## alpha2-trititanium aluminide, Fe_Al, sublattice concentration 1/6
LDA results
remark: doubtful: the moment doesn't fit the electron count, so bands are partly filled on this k-mesh
net μ_spin per cell: 2.706 μ_B
largest single-site spin moment (m_max): 1.863 μ_B

## TaSi3C4 (No. 156), V_C^{0} (site 1 of 4), 32-atom supercell, referenced to the pure elements
PET-OMat-S (machine-learned potential) results
ΔEf: 0.7 eV

## Ti2ZrCN2 (No. 156)
PBEsol results
average DOS within approximately ±0.2 eV of the Fermi level: 0.370 states/eV per atom

## beta-Si3N4 (P63/m), neutral N vacancy (site 1 of 2), 28-atom cell
PBE+D3(BJ) results
calculated largest eigenvalue gap in the neighborhood of the Fermi level: 2.275 eV
calculated HOMO-LUMO gap: 0.000 eV
expt.: undoped Si3N4 (amorphous): band gap = 5.0 eV (stoichiometric)